## amorphous InGaZnO4 of low density (4.75 g/cm³), O atom (bonded to 1 In and 2 Ga; 3.01 Å from the defect) at an O vacancy (charge +2; the missing O was bonded to 1 In and 2 Zn; nearest metals In at 2.3 Å, Zn at 2.5 Å, Zn at 2.8 Å, Ga at 3.2 Å and Ga at 3.4 Å)
LAK on r²SCAN geometries results
remark: such values missed their lab check; a learned potential made the glass
¹⁷O NMR quadrupolar coupling parameter C_Q: -4.88 MHz